crystal & space group & case & functional & remark & result \\
\hline
Be3N2 & P63/mmc & (10-10) surface, 9.8 Å film & BLYP & - & electron affinity χ 1.9 eV \\
ordered Hf0.75Zr0.25SSe & P2/m & point defect Bi_Se (next to 3 Hf), on 1 of 8 sublattice sites & HSE06+D3(BJ) & - & computed energy separation between the highest filled and lowest empty states 0.000 eV \\
W3Rh5 intermetallic & Amm2 & neutral point defect V_W (site 2 of 3), supercell of 32 atoms, under tungsten-rich conditions & r2SCAN & - & ΔEf 2.0 eV \\
YHfNi2Al4 & Amm2 & neutral Al-on-Ni antisite (next to 6 Al and 3 Hf), 32-atom cell, from the pure elements & GAM & doubtful: it includes the strain energy of another functional's geometry & ΔEf 1.2 eV \\
C11b Ti2Pd & - & point defect In_Ti, on 1 of 18 sublattice sites & r2SCAN & - & DOS near EF (about ±0.4 eV) 0.764 states/eV per atom \\
Ni12AlAs3 (nickel aluminum arsenide) & P4/mmm & - & MACE-MPA-0 (machine-learned potential) & - & compression modulus 181 GPa \\
Ta5W & Cmmm & (010) surface, 6.9 Å film & r2SCAN & - & E_vac − EF 4.9 eV \\
Y2RhPt5 intermetallic & Pbam & neutral point defect V_Rh, 32 atoms/cell & PBEsol & - & DOS near EF (about ±0.4 eV) 0.724 states/eV per atom \\